Computed values

DFT-HSE06 gives Rb₁₀K₉In(N₃)₂₀ (P1, No. 1) a calculated band gap with spin-orbit coupling of 4.51 eV.

DFT-r2SCAN gives the (1 1 0) surface plane of chalcopyrite InGaSb₂ an ionization potential of 4.73 eV.

DFT-r2SCAN predicts that CaO (P63/mmc) has an electrons' distance to the next band at their edge of 1.24 eV, a holes' least distance to the next band, among the states near their edge of 0.00 eV, a hole mass in the lightest direction of 1.52 mₑ, a hole mass in the heaviest direction of 1.58 mₑ, a distance from the holes' edge to the other spin's of 0.00 eV and a holes' distance to the next band at their edge of 0.00 eV.

DFT-r2SCAN gives Co₁₆BeAl₁₅ (Cmmm, No. 65) a formation energy of -0.51 eV per atom.

DFT-r2SCAN gives the (0001) surface plane of Hf₃N₂Te (P6₃/mmc, No. 194) a work function of 4.33 eV.

DFT-r2SCAN gives KNaLaInPb₄ (P4/mmm, No. 123) a bulk modulus of 33 GPa.

DFT-PBEsol gives Na₅Ca₇Co₄N₁₂ (Pm, No. 6) (remark: the magnetic order is undecided) a largest atomic moment of 0.68 μB, a magnetisation of 0.01 T, a size of the spin polarisation at Fermi level of 9 % and a lead of parallel spins over the best other order of -22 meV per magnetic atom.

DFT-r2SCAN predicts that Sc₃IrO₆ (R3̄, No. 148) has a calculated band gap of 2.51 eV.

DFT-r2SCAN predicts that the (1 1 0) surface plane of BiV₃O₉ (C222₁, No. 20) has an ionization potential of 7.21 eV.

r²SCAN+rVV10 gives BaSc4Os2Sn (Cmcm) a density of 7.18 g/cm³, an energy above competing phases of -11 meV/atom, a cohesive energy of 5.48 eV/atom and a states at Fermi level of 0.43 per eV per atom.

r²SCAN+U predicts that Ni₈CrGe₇Te₈O₄₈ (C2, No. 5) has a formation energy of -1.42 eV per atom.

RPBE gives the (0 0 1) surface plane of Co₂Ni₃P₃ (I4/mmm, No. 139) (remark: on (001), next to P) a barrier to splitting gaseous H2 in RPBE of 1.10 eV, a transition-state energy for splitting H2 in RPBE of 1.10 eV and an energy of H2's fragments side by side in RPBE of -0.33 eV.

r²SCAN+rVV10 gives RbK3Lu3HfO7N (Pmc21) a volume of 15.1 Å³ per atom.

DFT-r2SCAN gives Ta₂Nb₃Te₄ (C2/m, No. 12) a largest atomic moment of 0.30 μB, a magnetisation of 0.00 T, a size of the spin polarisation at Fermi level of 0.00 % and a lead of parallel spins over the best other order of -7 meV per magnetic atom.

RPBE predicts that the (112̄1) surface plane of ScPtP (P6̄2m, No. 189) has an adsorption energy of H by RPBE of -0.31 eV.

r²SCAN+rVV10, against HSE06's band edges predicts that interstitial H (Hᵢ) in hafnium oxysulfide (HfOS) (P4/nmm, No. 129) has a defect's donor level, below the conduction-band bottom of 0.18 eV, a defect's acceptor level, above the valence-band top of 1.78 eV, a defect's deepest level, from the nearer band edge of 0.18 eV and a formation energy of interstitial H⁺ at the valence-band top of 1.12 eV.